Q: What does rev-vdW-DF2 give for AlI3* on Al-terminated θ-CuAl2(001) with 8.2 Cl* per nm² already present (slab area 1.46 × 10⁻¹⁴ cm² per cell) (remark: the surface itself rearranges; the layer rearranges into a higher form than its reference, and a lower one may exist)?
A: The shortest adsorbate-to-substrate I–Al bond distance is 2.86 Å and the d_max(Al-I) within the adsorbate is 2.64 Å.